DFT results

Formula & Symmetry & System & Method & Result \\
\hline
Au5Ag & P-62m & - & DFT (r2SCAN) & phonon-limited resistivity at 300 K 4 μΩ cm \\
indium aluminum antimonide (InAlSb₂) & P3m1, #156 & -0.75% biaxial strain in the (0001) plane & N12 & energy relative to the unstrained cell 1.223 meV/atom; mean in-plane stress, positive in tension -0.817 GPa \\
VSi₂C₃ & P3m1, #156 & - & MS1 & formation energy 0.0 eV per atom \\
silver indium tin antimonide (Ag₂InSnSb₂) & R3m, #160 & - & DFT (r2SCAN) & lowest optical phonon at the zone centre (negative if imaginary) 33.26 cm⁻¹ \\
titanium nickel indium antimonide (Ti₂Ni₂InSb) & I4̄2d, #122 & - & HISS & hole mass (harmonic mean over directions) 0.721 m_e; shear modulus (Hill average) 77.02 GPa; Young's modulus (Hill average) 196.7 GPa; elastic constant C11 255.0 GPa; elastic constant C12 92.24 GPa; elastic constant C13 93.99 GPa \\
GaAlB2P4 & Pm & -0.8% biaxial strain in the (100) plane & DFT (r2SCAN) & volume 16 Å³ per atom \\
TaSi & P-6m2 & - & DFT (PBEsol) & resistivity times mean free path, ρλ (in the basal plane) 10.05 10⁻¹⁶ Ω m²; resistivity times mean free path, ρλ (along c) 14.95 10⁻¹⁶ Ω m² \\
Cd₅STe₄ & R3m, #160 & - & DFT (PBEsol) & lowest optical phonon at the zone centre (negative if imaginary) 20.89 cm⁻¹ \\